Computed values

Task: estimate the HSE06@PBE result for the Sn$_\text{Sb}$ defect in hexagonal Ca$_4$Sb$_2$Se in P$\bar{6}$m2, no. 187 (12.5% Sn) (remark: doubtful).
Answer: calculated largest energy gap near the Fermi level 0.757 eV

Q: What does WC give for a sheet of InAlSTe2?
A: The N(E) within ~0.4 eV of E$_F$ is 0.305 states/eV per atom.

Q: What does LAK give for tetragonal ordered Sn$_{0.2}$Si$_{0.8}$C in I$\bar{4}$m2, no. 119?
A: The calculated largest energy gap near the Fermi level is 1.875 eV and the calculated HOMO-LUMO gap is 1.875 eV.

Task: estimate the r2SCAN meta-GGA result for the Li$_\text{Zn}$ defect in cubic ordered CsMg$_{0.5}$Zn$_{0.5}$F$_3$ in Fm$\bar{3}$m, no. 225 (1 in 4).
Answer: length of lattice vector a 8.427 Å, mean dopant–neighbour distance over the 6 closest atoms 2.257 Å and volume change per atom 0.863 %